HSE06 on r2SCAN geometries gives an O atom (bonded to 1 In, 2 Ga and 1 Zn at 1.87 to 2.28 Å) in amorphous In-Ga-Zn oxide (In:Ga:Zn = 1:3:6) (defect-free, quenched sample 6) (remark: such values missed their lab check; a learned potential made the glass) a ¹⁷O quadrupolar coupling constant C_Q of -1.82 MHz. HSE06 on r2SCAN geometries predicts that an O atom (bonded to 1 In and 2 Ga at 1.80 to 2.13 Å) in amorphous ternary oxide containing indium and gallium in a mole ratio of 2 to 1 (quenched sample no. 6, free of defects) (remark: such values missed their lab check; a learned potential made the glass) has a ¹⁷O quadrupolar coupling constant C_Q of 6.19 MHz. LAK on r2SCAN geometries gives an O atom (bonded to 3 Ga; 3.63 Å from the defect) at interstitial H (charge -1; as a hydroxyl; nearest metals Ga at 2.5 Å, Ga at 2.5 Å, Ga at 2.8 Å, Ga at 2.9 Å and Ga at 3.1 Å) in Ga₂O₃ in the amorphous state (remark: such values missed their lab check; a learned potential made the glass; metals trap two of the electrons) a ¹⁷O quadrupolar coupling constant C_Q of 5.30 MHz. HSE06 on r2SCAN geometries predicts that an O atom (bonded to 1 In and 2 Ga; 2.92 Å from the defect) at an O vacancy holding one H (charge -1; as H on metal; the missing O was bonded to 1 In and 2 Ga; nearest metals Ga at 1.6 Å, In at 1.7 Å, Ga at 2.1 Å, Ga at 3.2 Å and Ga at 3.8 Å) in amorphous ternary oxide containing indium and gallium in a mole ratio of 1 to 2 (remark: such values missed their lab check; a learned potential made the glass; metals trap two of the electrons, and in HSE06 such forms are almost never as stable as charge +1) has a ¹⁷O quadrupolar coupling constant C_Q of -3.72 MHz.